{"formula": "fergusonite yttrium niobate", "xc": "GGA-PBEsol", "θD from elastic constants [K]": 505.9}
{"formula": "IrAgCu2", "sg": "P3m1", "xc": "GGA-PBEsol", "θD from elastic constants [K]": 317.4}